First-principles data

Within PBEsol, a neutral H interstitial in Ta2AlC in R3m (28-atom cell, from the pure elements) is found to have a formation energy E_f of -0.05 eV.
Within PBEsol, a neutral Pd vacancy (next to 2 Si) in Pd₅Si in Cmcm (36-atom supercell, Pd-rich conditions) is found to have a formation energy E_f of 1.87 eV.
Within r2SCAN+D3(BJ), a neutral Al-on-As antisite (site 2 of 4) in ordered Ga₀.₄Al₀.₆P₀.₂As₀.₈ in Imm2 (30-atom supercell, elemental reference states) is found to have a formation energy E_f of 3.74 eV.
Within PBEsol, a neutral Te vacancy (next to 5 La and 1 Sr) in SrLa₄Te₅ in I4/mmm (30-atom supercell, elemental reference states) is found to have a formation energy E_f of 4.20 eV.
Within MACE-MPA-0 (machine-learned potential), a neutral Cr interstitial in CuInCrS4 in Imma (28-atom cell, from the pure elements) is found to have a formation energy E_f of -0.91 eV.
Within HSE06, a neutral Bi vacancy in Bi₂Pd in Pa3̄ (24-atom supercell, Bi-rich conditions) (remark: doubtful: it includes the strain energy of another functional's geometry) is found to have a formation energy E_f of 1.60 eV.
A neutral Cu vacancy (site 2 of 7) in MnCu₁₄Zn in Amm2 (48-atom supercell, elemental reference states) was studied in r2SCAN, where its formation energy E_f equals 1.18 eV.
Within HSE06, a neutral B vacancy (7-fold site) in VB₃ in C2/m (24-atom supercell, V-rich conditions) (remark: doubtful: it includes the strain energy of another functional's geometry) is found to have a formation energy E_f of 2.19 eV.
Within r2SCAN+rVV10, a neutral Mn vacancy (4-fold site) in LaMn₇O₁₂ in Im3̄ (40-atom supercell, elemental reference states) (remark: doubtful: it includes the strain energy of another functional's geometry) is found to have a formation energy E_f of 4.50 eV.
Within PBEsol, a neutral Si vacancy (site 4 of 5) in ordered Si₀.₅Ge₀.₅ in Pmm2 (64-atom supercell, Ge-rich conditions) (remark: doubtful: a label or description may not fit the structure that was computed) is found to have a formation energy E_f of 2.91 eV.
A neutral N vacancy (next to 2 Al, 1 Ga and 3 Sc) in Sc2GaAlN4 in C2/m (32-atom cell, from the pure elements) was studied in PBEsol, where its formation energy E_f equals 3.62 eV.
A neutral S self-interstitial in Zr₄AsN₂S in P6̄m2 (32-atom supercell, elemental reference states) was studied in r2SCAN, where its formation energy E_f equals 3.80 eV.
A neutral Zn vacancy in Zn₃InAlSe₆ in R3 (33-atom supercell, elemental reference states) was studied in PET-OMat-S+D3(BJ) (machine-learned potential), where its formation energy E_f equals 2.21 eV.
A neutral Cr vacancy in Mo2CrIr5 in Amm2 (32-atom cell, from the pure elements) was studied in PBEsol, where its formation energy E_f equals 2.72 eV.
A neutral Ca vacancy in CaPb₃ in Pm3̄m (32-atom supercell, Ca-rich conditions) was studied in vdW-DF2 (remark: doubtful: it includes the strain energy of another functional's geometry), where its formation energy E_f equals 1.26 eV.
Within HSE06, a neutral Y vacancy in Ca2YCu2 in P4/mbm (30-atom cell, from the pure elements) (remark: doubtful: it includes the strain energy of another functional's geometry) is found to have a formation energy E_f of 0.83 eV.
Within r2SCAN, a neutral Ca-on-Ga antisite (4-fold site) in Ca2Ir4Ga3Sn in P-4m2 (30-atom cell, from the pure elements) is found to have a formation energy E_f of 0.56 eV.
A neutral Sc vacancy in ScTaO₄ (scandium tantalate) in P2/m (24-atom supercell, elemental reference states) was studied in PET-OMat-S+D3(BJ) (machine-learned potential), where its formation energy E_f equals 13.29 eV.
A neutral Pd vacancy in Mg₅PdZn₂ in Fmmm (32-atom supercell, elemental reference states) was studied in HSE06 (remark: doubtful: it includes the strain energy of another functional's geometry), where its formation energy E_f equals 2.34 eV.
Within MACE-MPA-0 (machine-learned potential), a neutral Cd vacancy (site 3 of 4) in ordered CdS₀.₅Se₀.₅ in Cm (32-atom supercell, elemental reference states) is found to have a formation energy E_f of 2.53 eV.
A neutral Sb-on-In antisite (next to 3 As and 1 Sb) in In₃Al₃As₄Sb₂ in Cm (36-atom supercell, elemental reference states) was studied in HSE06 (remark: doubtful: it includes the strain energy of another functional's geometry), where its formation energy E_f equals 1.98 eV.
A neutral Ag interstitial in Ca4MgAg in P4/mmm (24-atom cell, from the pure elements) was studied in PET-MAD-S 1.6 (machine-learned potential), where its formation energy E_f equals 0.10 eV.
Within SevenNet-l3i5 (machine-learned potential), a neutral Al vacancy in Ti₄CrAlN₂ in P6̄m2 (32-atom supercell, elemental reference states) is found to have a formation energy E_f of 2.54 eV.
A neutral interstitial H atom in Ba₂YbBiO₆ in R3̄ (30-atom supercell, elemental reference states) was studied in MS0 (remark: doubtful: it includes the strain energy of another functional's geometry), where its formation energy E_f equals 1.02 eV.
Within SevenNet-l3i5+D3(BJ) (machine-learned potential), a neutral S vacancy (site 2 of 8) in ordered Hf₀.₅Zr₀.₂₅Ti₀.₂₅S₂ in P3m1 (36-atom supercell, elemental reference states) is found to have a formation energy E_f of 3.52 eV.
A neutral Br vacancy (site 2 of 2) in Fr4AuBr3 in Cmmm (32-atom cell, from the pure elements) was studied in PBEsol, where its formation energy E_f equals 3.87 eV.
A neutral Ni vacancy in HNiOF in R3m (28-atom supercell, elemental reference states) was studied in PBEsol (remark: doubtful), where its formation energy E_f equals 1.87 eV.
Within HSE06, a neutral interstitial H atom in InAl₂N₃ in Imm2 (54-atom supercell, elemental reference states) (remark: doubtful: it includes the strain energy of another functional's geometry) is found to have a formation energy E_f of 2.15 eV.
A neutral interstitial Cu atom in ordered In₀.₂₅Ga₀.₂₅Al₀.₅Sb in Amm2 (32-atom supercell, elemental reference states) was studied in PET-OMat-S (machine-learned potential), where its formation energy E_f equals 1.02 eV.
Within r2SCAN+D3(BJ), a neutral As vacancy (7-fold site) in Sc3As2 in Pnma (40-atom cell, As-rich) is found to have a formation energy E_f of 4.71 eV.
A neutral Sn vacancy (next to 6 Cu and 2 Ni) in AgCuNiSn in R3̄m (32-atom supercell, elemental reference states) was studied in HSE06 (remark: doubtful: it includes the strain energy of another functional's geometry), where its formation energy E_f equals 0.77 eV.
A neutral Cu vacancy in AgCuAl₃ in I4mm (45-atom supercell, elemental reference states) was studied in r2SCAN, where its formation energy E_f equals 0.73 eV.